* Mn on the Si site at the (101) twin boundary in MnP-type NiSi, one solute atom per 1.01 nm²: RPBE (remark: not checked against measurements) minimum segregation energy over all sites, relative to a substitutional site in bulk NiSi (negative if bound) -0.36 eV